Computed values

| formula | symmetry | system | method | result |
|---|---|---|---|---|
| Cd2SnMgO4 | Pmm2 | - | PBE | longest Sn–neighbour distance in the first coordination sphere 2.255 angstrom |
| SnGeSi2O8 | Cmm2 | +1.6% equibiaxial strain in (100) | PBEsol | longest Sn–neighbour distance in the first coordination sphere 2.059 angstrom; strain perpendicular to the (100) plane -0.615 % |